Computed values

MACE-MPA-0 (machine-learned potential) run on In₄Ga₂P₃Sb₃ [Cm] finished: mean atomic volume = 29 Å3/atom